Simulation summary

crystal & system & functional & angle between the new bond and the bond to the leaving group [degrees] \\
\hline
the second intermediate in the aqueous cleavage of the Hf-O bond of Hf(OH)3-OTi(OH)3 (a cluster model of doped or mixed HfO2) by HF & 3 further explicit waters, etchant at 1 mol/L, a path on which the metal first binds the new group; at this point: with the bond whole and a new group other than water on the metal & B3LYP-D4/C-PCM & 92 \\